Computed values

Within DFT-PBEsol, the (100) surface of NiCu<sub>5</sub> (space group C2/m, monoclinic) (4.1 Å slab) (remark: doubtful) is found to have a WF of 4.94 eV.
Within RPBE+D3, a 2D sheet of BiSb<sub>3</sub>Te<sub>6</sub> (space group Pm, monoclinic) (N = 2 layers) is found to have a CBM depth below vacuum of 4.23 eV.
ZrTiSi<sub>2</sub> (space group Pmn2<sub>1</sub>, orthorhombic) was studied in DFT-PBE, where its average volume per atom equals 16.3 A^3/atom.
Within DFT-PBE, the (110) surface of B2 NiAl (space group Pm-3m) (18.2 Å film) (remark: doubtful: it includes the strain energy of another functional's geometry) is found to have an E<sub>surf</sub> of 1.52 J/m2.
Within DFT-PBEsol, the neutral indium vacancy in CuAu-ordered InGaSb<sub>2</sub> (cell size N<sub>atoms</sub> = 32) is found to have a calculated gap between the highest occupied and lowest unoccupied levels of 0.000 eV.
TiNbRu<sub>2</sub> (space group P4/mmm, tetragonal) was studied in DFT-PBE, where its average volume per atom equals 15.2 A^3/atom.
Antimony at the sulfur position in NbWS<sub>2</sub>Se<sub>2</sub> (space group P-6m2, hexagonal) (substituted fraction x = 1/8) was studied in r²SCAN+D3(BJ), where its average DOS within approximately ±0.4 eV of the Fermi level equals 0.377 states/eV per atom.
Within DFT-PBEsol, Sr<sub>2</sub>ZrTiO<sub>6</sub> (space group Fm-3m, cubic) is found to have an average volume per atom of 12.9 A^3/atom.
Within DFT-r2SCAN, barium at the potassium position in cubic perovskite KMgH<sub>3</sub> (substituted fraction x = 1/8) (remark: doubtful) is found to have a net spin magnetisation per cell of 0.333 μB and a max. atomic spin moment m<sub>s</sub> of 0.012 μB.
The (001) surface of Pd<sub>3</sub>Ni (space group C2/c, monoclinic) (6.6 Å slab) was studied in DFT-PBEsol, where its average DOS within approximately ±0.2 eV of the Fermi level equals 1.767 states/eV per atom, its spin polarisation near the Fermi level equals -70.93 % and its max. atomic spin moment m<sub>s</sub> equals 1.055 μB.
A 2D sheet of CdTiBrCl<sub>5</sub> was studied in AM05, where its CBM depth below vacuum equals 5.60 eV.
Within PBE+D3(BJ), arsenic at the tellurium position (site 2 of 2) in InGa<sub>3</sub>Te<sub>2</sub>S<sub>2</sub> (space group P3m1, trigonal) (substituted fraction x = 1/8) (remark: doubtful) is found to have a net spin magnetisation per cell of 0.331 μB and a max. atomic spin moment m<sub>s</sub> of 0.021 μB.
Within MACE-MPA-0 (machine-learned potential), the neutral iron vacancy in Fe<sub>2</sub>B (space group I4/mcm, tetragonal) (24-atom host supercell, B-rich regime) is found to have a formation energy E<sub>f</sub> of 1.54 eV.
Within DFT-PBEsol, CoCu<sub>5</sub> (space group R-3m, rhombohedral) is found to have a unit-cell parameter a of 3.884 angstrom and a c-axis length of 18.46 angstrom.
Within PBEsol+D3(BJ), Ge<sub>3</sub>Si<sub>3</sub>N<sub>8</sub> (space group Cc, monoclinic) (remark: doubtful: it includes the strain energy of another functional's geometry) is found to have a heat of formation of -0.72 eV atom⁻¹.
Within DFT-PBE, the (100) surface of TaV (space group Cmmm) (6.4 Å film) is found to have an E<sub>surf</sub> of 2.58 J/m2.